Within DFT-r2SCAN, InBiTeO6 (P-31c, trigonal) is found to have a calculated electronic band gap of 2.66 eV.

Within DFT-r2SCAN, Sc3TeSe (P21/m) is found to have a heat of formation of -1.20 eV atom⁻¹.

PdNbTe2(100) surface (P2_1/c, monoclinic) was studied in r2SCAN+rVV10, where its E_surf equals 0.21 J/m^2.

ordered Ta0.625Nb0.375 (P4/mmm, tetragonal) was studied in DFT-r2SCAN, where its calculated density equals 13.63 g/cm3, its energy relative to competing phases equals 9 meV per atom, its E_coh equals 7.34 eV atom⁻¹ and its DOS at EF equals 1.31 per eV per atom.